Simulation summary

CsAgTeS3 in P21/c by r2SCAN with spin–orbit coupling -> r2SCAN gap with the coupling 2.06 eV; vs lab value: CsAgTeS3 (β-KAgTeS3 type): band gap 2.4 eV
La-Ni-Rh-Zn compound LaNiRhZn in R3m by r²SCAN -> shear modulus 30.3 GPa, Young's modulus 79.9 GPa, Poisson ratio 0.32, density 7.91 g/cm³, hydrostatic bulk modulus 72.7 GPa, universal anisotropy index 1.5
Co(IO3)2 in P21 by r²SCAN -> mean electron effective mass 4.80 m_e
Na2Fe(CO3)(SO4) in P21/m by r2SCAN+U shifted to the HSE06 gap -> refractive index at 589 nm (along b) 1.54, refractive index at 589 nm (at 13° from a) 1.59, refractive index at 589 nm (at 12° from c) 1.63